Simulation summary

Within r2SCAN+D3(BJ)-ATM, Hg2Be3S3Te2 in R3m is found to have a formation energy of -0.5 eV atom⁻¹.
calcium indium sulfide (CaIn2S4) in Cccm was studied in GGA-PBEsol, where its formation energy equals -1.0 eV atom⁻¹.
ZrMo3S5Te3 in P3m1 was studied in LDA (remark: doubtful: it includes the strain energy of another functional's geometry), where its formation energy equals -0.8 eV atom⁻¹.
CuAl3 in P-3m1 was studied in HSE (remark: doubtful: it includes the strain energy of another functional's geometry), where its formation energy equals 0.0 eV atom⁻¹.
Within MACE-MPA-0+D3(BJ) (machine-learned potential), Sr2TlTaO6 in Fm-3m is found to have a formation energy of -2.6 eV atom⁻¹.
Within r²SCAN, CaZnF5 in C2/c is found to have a formation energy of -2.8 eV atom⁻¹.
Within optB86b-vdW, HfMoZrCN2 in Cmcm (remark: doubtful: it includes the strain energy of another functional's geometry) is found to have a formation energy of -1.2 eV atom⁻¹.
Experimentally, Ta2O5 (phase not stated) has a formation enthalpy of -2091.6 kJ/mol (298 K). Within LDA, ditantalum pentoxide (Ta2O5) in Cmmm (relaxed from P2/m) is found to have a formation energy of -3.2 eV atom⁻¹.